Relaxed structures from a DFT study of RuCp2 adsorbed on GaAs(110), with one OH on each top Ga and one H on each top As

They can include metastable forms and reference structures, such as a clean host or a free molecule. Learned potentials proposed many of the starting structures, and made any amorphous part.

A slab (As30C10Ga30H34O12Ru), relaxed in r2SCAN+rVV10 with the first 42 atoms held:
117
Lattice="11.9803 0 0 0 11.2952 0 0 0 33" pbc="T T F"
H 0.693 4.458 5.005
H 4.683 4.457 5.003
H 8.671 4.458 5
H 0.688 10.106 5.002
H 4.677 10.106 5
H 8.676 10.107 5.001
O 3.862 4.509 5.504
O 7.853 4.507 5.505
O 11.853 4.505 5.507
O 3.858 10.156 5.505
O 7.857 10.155 5.505
O 11.848 10.156 5.504
H 2.028 2.266 5.864
H 6.022 2.264 5.863
H 10.014 2.266 5.864
H 2.027 7.912 5.863
H 6.022 7.912 5.863
H 10.016 7.911 5.863
Ga 0.007 5.607 6.942
Ga 4 5.609 6.94
Ga 7.993 5.608 6.941
Ga 0.006 11.257 6.94
Ga 3.999 11.257 6.94
Ga 7.994 11.256 6.94
As 2.003 1.36 7.065
As 5.997 1.359 7.064
As 9.991 1.36 7.066
As 2.004 7.007 7.065
As 5.997 7.007 7.065
As 9.991 7.006 7.065
Ga 1.995 2.848 9.015
Ga 5.989 2.847 9.014
Ga 9.982 2.848 9.015
As 0 4.254 8.992
As 3.993 4.253 8.988
As 7.986 4.253 8.988
Ga 1.995 8.495 9.015
Ga 5.989 8.495 9.014
Ga 9.983 8.493 9.014
As -0.001 9.901 8.988
As 3.993 9.901 8.988
As 7.987 9.9 8.988
Ga 0.002 0.003 10.991
Ga 3.992 0.001 10.992
Ga 7.988 0.001 10.994
As 1.998 1.416 10.998
As 5.99 1.416 10.993
As 9.984 1.415 10.987
Ga 3.987 5.644 10.999
Ga 0.007 5.65 10.995
Ga 7.984 5.66 10.984
As 1.999 7.068 10.998
As 5.984 7.065 10.993
As 9.986 7.063 10.993
Ga 9.978 2.867 12.946
Ga 2 2.812 13.005
Ga 5.992 2.867 12.958
As 0.013 4.24 12.99
As 3.982 4.25 13.01
As 7.986 4.271 12.985
Ga 1.999 8.49 12.986
Ga 5.991 8.502 12.968
Ga 9.982 8.487 12.977
As 3.994 9.902 12.996
As 7.992 9.904 13.005
As 11.979 9.892 12.989
As 5.999 1.393 14.907
As 9.982 1.396 14.887
As 2.004 7.005 14.943
As 5.998 7.017 14.914
As 10 6.986 14.923
Ga 7.987 -0.001 15.037
As 1.996 1.305 14.962
Ga 0.021 5.582 15.034
Ga 7.984 5.611 15.044
Ga 11.938 11.225 15.035
Ga 4.035 11.252 15.046
Ga 4.008 5.611 15.061
H 2.033 2.235 16.145
H 6.022 2.296 16.11
H 9.991 2.311 16.082
H 1.991 7.911 16.145
H 6.018 7.919 16.118
H 10.051 7.893 16.124
O 11.677 10.003 16.344
O 11.892 4.42 16.428
O 3.933 4.516 16.504
O 7.791 4.525 16.485
O 4.105 10.13 16.47
O 7.846 10.275 16.535
H 8.685 9.851 16.751
H 4.98 10.13 16.874
H 8.617 4.375 16.956
H 4.781 4.471 16.959
H 0.61 4.554 17.077
H 11.833 10.363 17.235
H 0.019 1.803 17.452
H 2.211 9.916 17.819
H 9.831 0.309 18.116
C 11.657 1.575 18.45
H 0.025 8.488 18.56
C 10.508 0.798 18.802
C 1.795 9.838 18.813
C 0.65 9.079 19.212
C 0.261 2.072 19.654
H 1.139 2.695 19.721
Ru 0.308 11.188 19.705
C 2.343 10.448 19.98
H 3.216 11.082 20.007
C 10.384 0.818 20.224
C 0.493 9.222 20.624
C 11.453 1.605 20.75
H 9.612 0.329 20.798
C 1.542 10.069 21.099
H 11.703 8.767 21.227
H 11.635 1.811 21.793
H 1.698 10.369 22.124

A slab (As30C10Ga30H34O12Ru), relaxed in r2SCAN+rVV10 with the first 42 atoms held:
117
Lattice="11.9803 0 0 0 11.2952 0 0 0 33" pbc="T T F"
H 0.693 4.458 5.005
H 4.683 4.457 5.003
H 8.671 4.458 5
H 0.688 10.106 5.002
H 4.677 10.106 5
H 8.676 10.107 5.001
O 3.862 4.509 5.504
O 7.853 4.507 5.505
O 11.853 4.505 5.507
O 3.858 10.156 5.505
O 7.857 10.155 5.505
O 11.848 10.156 5.504
H 2.028 2.266 5.864
H 6.022 2.264 5.863
H 10.014 2.266 5.864
H 2.027 7.912 5.863
H 6.022 7.912 5.863
H 10.016 7.911 5.863
Ga 0.007 5.607 6.942
Ga 4 5.609 6.94
Ga 7.993 5.608 6.941
Ga 0.006 11.257 6.94
Ga 3.999 11.257 6.94
Ga 7.994 11.256 6.94
As 2.003 1.36 7.065
As 5.997 1.359 7.064
As 9.991 1.36 7.066
As 2.004 7.007 7.065
As 5.997 7.007 7.065
As 9.991 7.006 7.065
Ga 1.995 2.848 9.015
Ga 5.989 2.847 9.014
Ga 9.982 2.848 9.015
As 0 4.254 8.992
As 3.993 4.253 8.988
As 7.986 4.253 8.988
Ga 1.995 8.495 9.015
Ga 5.989 8.495 9.014
Ga 9.983 8.493 9.014
As -0.001 9.901 8.988
As 3.993 9.901 8.988
As 7.987 9.9 8.988
Ga -0.001 0.01 10.986
Ga 7.979 -0.001 10.995
As 2 1.414 10.992
As 5.989 1.419 10.996
As 9.978 1.416 10.994
Ga 0.001 5.65 10.998
Ga 7.985 5.648 10.994
Ga 3.994 5.653 10.985
As 1.996 7.065 10.991
As 5.992 7.064 10.997
As 9.983 7.065 10.993
Ga 3.998 11.292 10.997
Ga 9.982 8.525 12.95
Ga 1.998 2.84 12.974
Ga 5.993 2.845 12.98
Ga 9.981 2.852 12.97
As 3.993 4.245 12.974
As 0.003 4.253 13.006
As 7.987 4.258 13.002
Ga 1.99 8.497 12.967
Ga 5.993 8.46 13.004
As 0.004 9.916 12.989
As 4.001 9.883 12.998
As 7.971 9.903 13.005
As 2.012 1.34 14.922
As 5.994 1.365 14.938
As 9.986 1.363 14.916
As 1.993 7.012 14.912
As 9.984 7.061 14.896
Ga 3.966 5.561 15.024
Ga 11.949 5.643 15.035
As 5.989 6.955 14.96
Ga 4.016 11.234 15.04
Ga 11.976 11.258 15.047
Ga 8.03 5.611 15.055
Ga 7.991 11.259 15.057
H 2.071 2.25 16.122
H 5.982 2.273 16.138
H 9.998 2.267 16.119
H 2.015 7.928 16.106
H 6.012 7.883 16.145
H 10.017 7.958 16.103
O 3.79 4.289 16.295
O 8.134 4.51 16.491
O 11.682 4.627 16.522
O 3.908 10.096 16.454
O 7.886 10.159 16.495
O 11.794 10.179 16.494
H 0.445 4.048 16.718
H 9.037 4.481 16.831
H 0.646 10.023 16.952
H 8.722 10.11 16.972
H 4.658 10.184 17.051
H 3.896 4.627 17.203
H 4.022 7.329 17.581
H 6.298 4.235 17.92
H 1.857 5.727 17.948
H 4.126 2.67 18.354
C 3.599 7.026 18.527
C 2.454 6.189 18.721
C 5.804 4.063 18.866
C 4.665 3.231 19.103
Ru 4.185 5.281 19.716
C 4.055 7.454 19.811
H 4.899 8.1 20
C 6.218 4.602 20.121
C 2.205 6.103 20.124
H 7.053 5.267 20.276
C 4.377 3.257 20.501
H 1.404 5.551 20.59
C 3.192 6.886 20.796
H 3.577 2.726 20.995
C 5.338 4.105 21.131
H 3.274 7.022 21.864
H 5.389 4.331 22.185

A slab (As30C10Ga30H34O12Ru), relaxed in r2SCAN+rVV10 with the first 42 atoms held:
117
Lattice="11.9803 0 0 0 11.2952 0 0 0 33" pbc="T T F"
H 0.693 4.458 5.005
H 4.683 4.457 5.003
H 8.671 4.458 5
H 0.688 10.106 5.002
H 4.677 10.106 5
H 8.676 10.107 5.001
O 3.862 4.509 5.504
O 7.853 4.507 5.505
O 11.853 4.505 5.507
O 3.858 10.156 5.505
O 7.857 10.155 5.505
O 11.848 10.156 5.504
H 2.028 2.266 5.864
H 6.022 2.264 5.863
H 10.014 2.266 5.864
H 2.027 7.912 5.863
H 6.022 7.912 5.863
H 10.016 7.911 5.863
Ga 0.007 5.607 6.942
Ga 4 5.609 6.94
Ga 7.993 5.608 6.941
Ga 0.006 11.257 6.94
Ga 3.999 11.257 6.94
Ga 7.994 11.256 6.94
As 2.003 1.36 7.065
As 5.997 1.359 7.064
As 9.991 1.36 7.066
As 2.004 7.007 7.065
As 5.997 7.007 7.065
As 9.991 7.006 7.065
Ga 1.995 2.848 9.015
Ga 5.989 2.847 9.014
Ga 9.982 2.848 9.015
As 0 4.254 8.992
As 3.993 4.253 8.988
As 7.986 4.253 8.988
Ga 1.995 8.495 9.015
Ga 5.989 8.495 9.014
Ga 9.983 8.493 9.014
As -0.001 9.901 8.988
As 3.993 9.901 8.988
As 7.987 9.9 8.988
Ga 3.988 0.011 10.983
Ga 7.993 0.003 10.992
As 1.992 1.419 11
As 5.992 1.415 10.991
As 9.986 1.421 10.989
Ga 3.99 5.635 11.007
Ga 0.007 5.655 10.991
Ga 7.979 5.656 10.987
As 2.002 7.064 10.996
As 5.983 7.065 10.988
As 9.983 7.06 10.994
Ga 11.979 11.293 10.999
Ga 9.978 2.893 12.936
Ga 5.997 8.522 12.945
Ga 1.993 2.819 13.005
Ga 5.994 2.834 12.978
As 3.991 4.237 13.022
As 0.014 4.255 12.99
As 7.971 4.271 12.994
Ga 2.004 8.477 12.988
Ga 9.974 8.471 12.988
As 3.989 9.9 12.973
As 8.001 9.911 12.999
As 11.977 9.876 12.999
As 6 1.34 14.924
As 9.982 1.425 14.87
As 2.015 6.986 14.946
As 9.986 6.971 14.942
As 5.994 7.076 14.897
As 1.991 1.304 14.961
Ga 0.017 5.584 15.046
Ga 7.942 5.634 15.043
Ga 4.011 11.203 15.033
Ga 11.917 11.243 15.021
Ga 4.046 5.625 15.057
Ga 8.021 11.275 15.052
H 2.013 2.229 16.15
H 6.036 2.273 16.103
H 10.036 2.312 16.086
H 2.016 7.907 16.136
H 10.016 7.886 16.135
H 5.99 7.989 16.092
O 4.053 9.93 16.319
O 11.559 10.063 16.366
O 11.929 4.434 16.454
O 4.12 4.556 16.525
O 7.615 4.572 16.483
O 8.117 10.22 16.519
H 9.047 10.081 16.745
H 5.02 4.559 16.878
H 8.404 4.342 16.984
H 0.708 4.534 17.036
H 4.026 10.316 17.208
H 11.851 10.358 17.235
H 2.027 10.011 17.637
H 4.337 2.477 17.707
H 5.701 0.111 17.846
H 0.895 1.137 18.103
C 4.615 1.935 18.6
C 1.879 10.471 18.602
C 5.304 0.684 18.672
C 1.274 0.451 18.847
Ru 3.319 0.487 19.605
C 4.353 2.368 19.935
C 2.232 9.902 19.864
C 5.455 0.341 20.049
H 2.7 8.942 20.014
H 3.849 3.281 20.214
C 1.254 0.664 20.259
H 5.94 10.75 20.427
C 4.871 1.383 20.831
H 0.861 1.534 20.762
C 1.845 10.82 20.886
H 4.827 1.42 21.909
H 1.975 10.683 21.948

A slab (As30C10Ga30H34O12Ru), relaxed in r2SCAN+rVV10 with the first 42 atoms held:
117
Lattice="11.9803 0 0 0 11.2952 0 0 0 33" pbc="T T F"
H 0.693 4.458 5.005
H 4.683 4.457 5.003
H 8.671 4.458 5
H 0.688 10.106 5.002
H 4.677 10.106 5
H 8.676 10.107 5.001
O 3.862 4.509 5.504
O 7.853 4.507 5.505
O 11.853 4.505 5.507
O 3.858 10.156 5.505
O 7.857 10.155 5.505
O 11.848 10.156 5.504
H 2.028 2.266 5.864
H 6.022 2.264 5.863
H 10.014 2.266 5.864
H 2.027 7.912 5.863
H 6.022 7.912 5.863
H 10.016 7.911 5.863
Ga 0.007 5.607 6.942
Ga 4 5.609 6.94
Ga 7.993 5.608 6.941
Ga 0.006 11.257 6.94
Ga 3.999 11.257 6.94
Ga 7.994 11.256 6.94
As 2.003 1.36 7.065
As 5.997 1.359 7.064
As 9.991 1.36 7.066
As 2.004 7.007 7.065
As 5.997 7.007 7.065
As 9.991 7.006 7.065
Ga 1.995 2.848 9.015
Ga 5.989 2.847 9.014
Ga 9.982 2.848 9.015
As 0 4.254 8.992
As 3.993 4.253 8.988
As 7.986 4.253 8.988
Ga 1.995 8.495 9.015
Ga 5.989 8.495 9.014
Ga 9.983 8.493 9.014
As -0.001 9.901 8.988
As 3.993 9.901 8.988
As 7.987 9.9 8.988
Ga 3.996 0.01 10.982
Ga 11.974 0 10.997
As 1.994 1.412 10.994
As 5.994 1.418 10.999
As 9.979 1.416 10.981
Ga 3.993 5.635 11.007
Ga 0.01 5.658 10.99
Ga 7.974 5.659 10.985
As 2.004 7.067 10.993
As 5.981 7.067 10.994
As 9.982 7.059 10.995
Ga 7.986 11.288 10.999
Ga 9.984 2.9 12.913
Ga 1.994 2.817 12.992
Ga 5.998 2.826 12.998
As 3.993 4.232 13.021
As 0.021 4.261 12.988
As 7.971 4.267 12.985
Ga 1.995 8.51 12.962
Ga 5.988 8.488 12.981
Ga 9.972 8.47 12.989
As 3.997 9.901 12.972
As 7.987 9.895 13.009
As 11.962 9.891 13.004
As 9.984 1.446 14.842
As 1.986 1.308 14.943
As 2.009 7.043 14.909
As 5.993 7.008 14.936
As 9.995 6.965 14.945
As 6.012 1.325 14.956
Ga 0.044 5.611 15.039
Ga 7.978 5.59 15.049
Ga 4.013 11.209 15.027
Ga 11.913 11.259 15.032
Ga 3.985 5.622 15.052
Ga 8.049 11.268 15.055
H 9.981 2.358 16.037
H 1.97 2.246 16.118
H 6.023 2.244 16.149
H 2.015 7.949 16.109
H 5.99 7.929 16.125
H 10.022 7.869 16.146
O 4.046 9.918 16.302
O 7.796 4.436 16.442
O 11.586 10.11 16.41
O 0.087 4.528 16.499
O 3.779 4.54 16.503
O 8.26 10.202 16.503
H 9.204 10.02 16.614
H 0.98 4.485 16.863
H 4.604 4.431 16.988
H 8.527 4.467 17.067
H 4.171 10.257 17.195
H 11.76 10.536 17.264
H 1.889 10.664 17.517
H 10.08 0.543 17.787
H 11.228 3.004 17.946
H 2.803 1.844 18.163
C 1.973 11.079 18.51
C 10.421 1.037 18.684
C 10.998 2.341 18.77
C 2.474 1.08 18.851
Ru 0.43 0.889 19.61
C 1.671 10.388 19.725
H 1.287 9.383 19.801
C 10.294 0.513 20.006
C 11.22 2.624 20.152
C 2.478 1.188 20.274
H 9.881 10.846 20.267
H 11.645 3.533 20.55
H 2.801 2.047 20.842
C 1.984 11.256 20.814
C 10.786 1.497 20.916
H 1.868 11.027 21.862
H 10.825 1.406 21.99

A slab (As30C10Ga30H34O12Ru), relaxed in r2SCAN+rVV10 with the first 42 atoms held:
117
Lattice="11.9803 0 0 0 11.2952 0 0 0 33" pbc="T T F"
H 0.693 4.458 5.005
H 4.683 4.457 5.003
H 8.671 4.458 5
H 0.688 10.106 5.002
H 4.677 10.106 5
H 8.676 10.107 5.001
O 3.862 4.509 5.504
O 7.853 4.507 5.505
O 11.853 4.505 5.507
O 3.858 10.156 5.505
O 7.857 10.155 5.505
O 11.848 10.156 5.504
H 2.028 2.266 5.864
H 6.022 2.264 5.863
H 10.014 2.266 5.864
H 2.027 7.912 5.863
H 6.022 7.912 5.863
H 10.016 7.911 5.863
Ga 0.007 5.607 6.942
Ga 4 5.609 6.94
Ga 7.993 5.608 6.941
Ga 0.006 11.257 6.94
Ga 3.999 11.257 6.94
Ga 7.994 11.256 6.94
As 2.003 1.36 7.065
As 5.997 1.359 7.064
As 9.991 1.36 7.066
As 2.004 7.007 7.065
As 5.997 7.007 7.065
As 9.991 7.006 7.065
Ga 1.995 2.848 9.015
Ga 5.989 2.847 9.014
Ga 9.982 2.848 9.015
As 0 4.254 8.992
As 3.993 4.253 8.988
As 7.986 4.253 8.988
Ga 1.995 8.495 9.015
Ga 5.989 8.495 9.014
Ga 9.983 8.493 9.014
As -0.001 9.901 8.988
As 3.993 9.901 8.988
As 7.987 9.9 8.988
Ga 11.978 0.01 10.987
As 1.998 1.413 10.991
As 5.989 1.418 10.994
As 9.977 1.416 10.995
Ga 0 5.649 10.999
Ga 7.986 5.648 10.995
Ga 3.992 5.656 10.981
As 1.994 7.066 10.992
As 5.991 7.064 10.997
As 9.983 7.065 10.994
Ga 3.997 11.291 10.998
Ga 7.979 11.293 10.996
Ga 1.996 2.839 12.972
Ga 5.991 2.85 12.973
Ga 9.979 2.847 12.976
As 3.99 4.246 12.965
As 0.001 4.25 13.007
As 7.988 4.258 13.004
Ga 1.99 8.501 12.967
Ga 5.99 8.462 13.002
Ga 9.982 8.521 12.955
As 0.002 9.915 12.99
As 4.001 9.887 13.002
As 7.971 9.9 13.006
As 2.01 1.342 14.922
As 5.992 1.376 14.93
As 9.984 1.355 14.924
As 1.991 7.016 14.911
As 9.982 7.053 14.903
Ga 3.961 5.561 15.013
Ga 11.952 5.639 15.037
As 5.983 6.955 14.958
Ga 4.017 11.244 15.044
Ga -0.001 11.254 15.05
Ga 8.022 5.61 15.059
Ga 7.98 11.261 15.054
H 2.068 2.254 16.12
H 5.985 2.281 16.132
H 9.996 2.26 16.126
H 2.018 7.925 16.11
H 6.001 7.878 16.146
H 10.019 7.953 16.108
O 3.775 4.279 16.273
O 8.101 4.514 16.501
O 11.709 4.619 16.524
O 3.922 10.133 16.478
O 7.829 10.162 16.491
O 11.82 10.165 16.492
H 0.483 4.051 16.712
H 9 4.476 16.851
H 0.67 10.045 16.963
H 8.649 10.099 16.991
H 4.73 10.156 17.002
H 3.871 4.603 17.186
H 4.028 7.263 17.634
H 6.25 4.142 17.924
H 1.824 5.7 17.93
H 4.047 2.595 18.26
C 3.586 6.945 18.567
C 2.422 6.127 18.723
C 5.737 3.941 18.855
C 4.579 3.121 19.039
Ru 4.122 5.157 19.714
C 4.033 7.33 19.867
C 6.133 4.428 20.136
C 2.152 6.007 20.119
H 4.886 7.954 20.084
H 6.976 5.072 20.331
C 4.263 3.103 20.431
H 1.335 5.457 20.559
C 3.146 6.751 20.826
H 3.445 2.569 20.89
C 5.225 3.912 21.11
H 3.216 6.856 21.897
H 5.258 4.099 22.172

A slab (As30C10Ga30H34O12Ru), relaxed in r2SCAN+rVV10 with the first 42 atoms held:
117
Lattice="11.9803 0 0 0 11.2952 0 0 0 33" pbc="T T F"
H 0.693 4.458 5.005
H 4.683 4.457 5.003
H 8.671 4.458 5
H 0.688 10.106 5.002
H 4.677 10.106 5
H 8.676 10.107 5.001
O 3.862 4.509 5.504
O 7.853 4.507 5.505
O 11.853 4.505 5.507
O 3.858 10.156 5.505
O 7.857 10.155 5.505
O 11.848 10.156 5.504
H 2.028 2.266 5.864
H 6.022 2.264 5.863
H 10.014 2.266 5.864
H 2.027 7.912 5.863
H 6.022 7.912 5.863
H 10.016 7.911 5.863
Ga 0.007 5.607 6.942
Ga 4 5.609 6.94
Ga 7.993 5.608 6.941
Ga 0.006 11.257 6.94
Ga 3.999 11.257 6.94
Ga 7.994 11.256 6.94
As 2.003 1.36 7.065
As 5.997 1.359 7.064
As 9.991 1.36 7.066
As 2.004 7.007 7.065
As 5.997 7.007 7.065
As 9.991 7.006 7.065
Ga 1.995 2.848 9.015
Ga 5.989 2.847 9.014
Ga 9.982 2.848 9.015
As 0 4.254 8.992
As 3.993 4.253 8.988
As 7.986 4.253 8.988
Ga 1.995 8.495 9.015
Ga 5.989 8.495 9.014
Ga 9.983 8.493 9.014
As -0.001 9.901 8.988
As 3.993 9.901 8.988
As 7.987 9.9 8.988
Ga 7.986 -0.001 10.995
Ga 11.978 0.006 10.986
As 1.996 1.419 10.992
As 5.989 1.411 10.986
As 9.981 1.417 10.995
Ga 7.989 5.641 11.001
Ga 3.998 5.655 10.987
Ga 11.975 5.654 10.994
As 1.996 7.062 10.992
As 5.995 7.063 10.994
As 9.981 7.065 10.993
Ga 3.99 11.293 10.999
Ga 1.998 2.882 12.948
Ga 5.993 2.839 12.961
Ga 9.992 2.834 12.986
As 7.993 4.245 13.012
As 4.006 4.261 12.988
As 11.972 4.266 13.002
Ga 1.982 8.484 12.976
Ga 5.985 8.476 12.986
Ga 9.983 8.494 12.972
As 3.986 9.883 13.003
As 7.98 9.888 12.995
As 11.978 9.903 12.982
As 6.007 1.339 14.898
As 10.011 1.33 14.931
As 2.021 1.406 14.884
As 1.997 6.997 14.928
As 5.993 6.998 14.946
As 9.986 7.028 14.932
Ga 3.994 5.598 15.046
Ga 8.016 11.217 15.044
Ga 0.064 11.257 15.025
Ga 3.988 11.259 15.023
Ga 8.001 5.615 15.057
Ga 11.968 5.616 15.06
H 10 2.249 16.122
H 2.042 2.294 16.099
H 5.971 2.283 16.068
H 2.027 7.906 16.125
H 6.005 7.925 16.131
H 9.977 7.949 16.121
O 8.004 10.012 16.397
O 0.155 10.098 16.416
O 3.788 10.131 16.439
O 3.836 4.471 16.463
O 7.925 4.526 16.512
O 11.803 4.516 16.5
H 1.033 10.117 16.816
H 8.789 4.432 16.931
H 0.659 4.403 16.963
H 4.623 4.45 17.016
H 8.189 10.432 17.249
H 4.178 10.474 17.249
H 6.395 0.224 17.613
H 10.289 10.949 17.734
H 7.011 2.859 17.928
H 10.657 2.275 18.321
C 6.51 0.751 18.549
C 10.19 0.114 18.706
C 6.818 2.139 18.712
C 10.414 1.489 19.021
Ru 8.389 0.946 19.658
C 6.358 0.17 19.845
C 9.93 10.714 19.927
H 9.736 9.657 20.022
C 6.848 2.412 20.114
H 6.119 10.433 20.054
C 10.294 1.643 20.435
H 7.055 3.37 20.565
C 6.565 1.199 20.813
C 9.996 0.363 20.996
H 10.411 2.565 20.984
H 6.516 1.081 21.884
H 9.849 0.149 22.044
